Q: What does HSE06-D3(BJ)//r2SCAN+rVV10 give for the reaction O-H* + MoO2Cl2 → O-MoO2Cl* + HCl at a full inhibitor layer of aniline (bound by aniline + OH* → C6H6N* + H2O; 3.4 per nm²), less one molecule per cell, on amorphous SiO₂ with 4.1 OH per 100 Å² of surface (1.45 nm² cell) (remark: not checked against measurements; one patch of a glass that a learned potential made; the slab has a lower form)?
A: The apparent activation energy relative to the separated reactants is 0.19 eV, the transition-state energy relative to the adsorbed state is 0.99 eV, the ΔE, separated reactants → adsorbed products is -0.27 eV and the ΔEr for non-interacting reactants going to non-interacting products is 0.00 eV.